DFT results

TaGeNi12Ga2 (space group I4/mmm, no. 139) was studied in MACE-MPA-0 (machine-learned potential) (remark: without LO-TO splitting), where its maximum zone-center phonon frequency (no LO-TO splitting) equals 258 cm⁻¹.

InSbTe2 (space group P4/mmm, no. 123) was studied in GAM (remark: without LO-TO splitting), where its maximum zone-center phonon frequency (no LO-TO splitting) equals 93 cm⁻¹.